Task: estimate the r2SCAN meta-GGA result for tetragonal Rb2EuP4O12 (I-4, No. 82).
Answer: mean Bader charge (Rb) 0.90 e, mean Bader charge (Eu) 1.71 e, mean Bader charge (P) 3.85 e and mean Bader charge (O) -1.57 e

Q: What does r²SCAN+rVV10 give for monoclinic ordered Ba3PtI0.5Br1.5 (C2/m, No. 12)?
A: The theoretical band gap is 0.00 eV.